Computed values

a rearranged form of fluorinated α-Al2O3(1-102), with terminal F and bridging F, after adsorbing 4.9 HF per nm² (1.22 nm² cell) was studied in r2SCAN+rVV10 (remark: a rebuilt layer, which a real surface needn't reach), where its E_v of the slab's upper half relative to E_vac equals -8.49 eV and its E_CBM − E_vac for the slab's top half equals -1.92 eV.
the initially clean SrO-terminated tetragonal SrTiO3(001) slab with 9.9 HCl per square nanometre adsorbed (1.21 nm² surface cell) was studied in HSE06//r2SCAN+rVV10 (remark: a rebuilt layer, which a real surface needn't reach), where its E_v of the slab's upper half relative to E_vac equals -8.82 eV and its E_CBM − E_vac for the slab's top half equals -4.92 eV.
Within HSE06//r2SCAN+rVV10, initially unpassivated, dimerized silicon (100) in the buckled p(2×2) structure, after adsorbing 8.5 iodine atoms per nm² (1.18 nm² surface cell) (remark: a rebuilt layer, which a real surface needn't reach; r2SCAN+rVV10 missed its lab check on level shifts) is found to have an E_v of the slab's upper half relative to E_vac of -5.75 eV and an E_CBM − E_vac for the slab's top half of -4.63 eV.
Within HSE06//r2SCAN+rVV10, GaN(0001) with a 3:4 F:top-layer Ga ratio, after substitution of 2.9 N nm⁻² by 3 F apiece (1.05 nm² surface cell) (remark: a rebuilt layer, which a real surface needn't reach; the polar slab has an unscreened field) is found to have an E_v of the slab's upper half relative to E_vac of -9.18 eV and an E_CBM − E_vac for the slab's top half of -5.08 eV.